reaction 2 CoCp(CO)2(g) + SiCl4(g) + 3 H2(g) → Co2Si(s) + 2 CpH(g) + 4 CO(g) + 4 HCl(g)
functional: rev-vdW-DF2
remark: this method missed its lab check, putting depositions too far uphill
E_elec(products) − E_elec(reactants): 5.12 eV
reaction free energy ΔG(T = 200 °C, p_i = 1 bar for each gas): 2.04 eV
reaction free energy ΔG(T = 300 °C, p_i = 1 bar for each gas): 1.42 eV
reaction free energy ΔG(T = 400 °C, p_i = 1 bar for each gas): 0.81 eV